Compound	Space group	Functional	Result
HoAl3Cl12	P3112	r²SCAN+rVV10	c-axis electron effective mass 27 m_0
CsSrBiBr6	P312	r²SCAN+rVV10	effective mass of conduction electrons within the a–b plane 1.2 m_0; c-axis electron effective mass 0.82 m_0
C14H11BrO2S	P21	r²SCAN+rVV10	me*[100] 6.3 m_0
CsKTl2Br4	P2/m	r²SCAN+rVV10	electron effective mass in a direction tilted 4 degrees from the c axis 0.40 m_0; electron effective mass along the b axis 0.42 m_0; me* (4° from a*) 0.72 m_0
K2EuMgSb2	Pmc21	r²SCAN+rVV10	me*[100] 0.36 m_0; c-axis electron effective mass 0.47 m_0; electron effective mass along the b axis 1.2 m_0
Fe4Ta2O9	Cc	r²SCAN+U	electron effective mass at 6° from [10−1] 2.9 m_0; me* (27° from a*) 5.5 m_0; electron effective mass along the b axis 6.3 m_0
K2PbThS4	P2/m	r²SCAN+rVV10	electron effective mass along the b axis 0.66 m_0; electron effective mass at 2° from [101] 0.76 m_0; electron effective mass at 4° from [10−1] 6.6 m_0
Ba3SrCo4O12	Pm	r²SCAN+U	me*[100] 13 m_0
Ba3MgGe2O8	P-3m1	r²SCAN	effective mass of conduction electrons within the a–b plane 0.41 m_0; c-axis electron effective mass 0.40 m_0
Sr2CrPuO6	P-1	r²SCAN+U	conduction-band effective mass along the [1−10] axis 9.6 m_0; conduction-band effective mass along the [110] axis 11 m_0
Rb2Hg3Se4	Ibam	r²SCAN+rVV10	c-axis electron effective mass 0.16 m_0; me*[100] 0.25 m_0; electron effective mass along the b axis 0.31 m_0
KSb(PO4)2	R-3	r²SCAN	effective mass of conduction electrons within the a–b plane 0.91 m_0; c-axis electron effective mass 1.5 m_0
CdCN3H6Br3	C2/c	r²SCAN+rVV10	electron effective mass along the b axis 0.42 m_0; electron effective mass at 5° from [101] 0.47 m_0; electron effective mass at 6° from [10−1] 0.58 m_0
BiGaO2S	P4mm	r²SCAN	effective mass of conduction electrons within the a–b plane 0.30 m_0; c-axis electron effective mass 0.37 m_0
NaAc4AuO8	Cmmm	r²SCAN	me*[100] 0.56 m_0; c-axis electron effective mass 0.57 m_0
TmSeF	Pnma	r²SCAN	me*[100] 0.67 m_0; electron effective mass along the b axis 2.1 m_0; c-axis electron effective mass 17 m_0